Simulation summary

formula & system & theory & remark & vertical ionization energy from occupied level 2 (counted from the HOMO, degenerate levels as one) [eV] & vertical ionization energy from occupied level 3 (counted from the HOMO, degenerate levels as one) [eV] & vertical ionization energy from occupied level 4 (counted from the HOMO, degenerate levels as one) [eV] & vertical ionization energy from occupied level 5 (counted from the HOMO, degenerate levels as one) [eV] & vertical ionization energy from occupied level 6 (counted from the HOMO, degenerate levels as one) [eV] & vertical ionization energy from occupied level 7 (counted from the HOMO, degenerate levels as one) [eV] \\
\hline
gaseous ZnMe2(NH3) & name: amminedimethylzinc & G0W0@ωB97X-D3(BJ)//ωB97X-D3(BJ) & not checked against measurements & 9.7 & 12.6 & 12.7 & 13.0 & 13.2 & 15.5 \\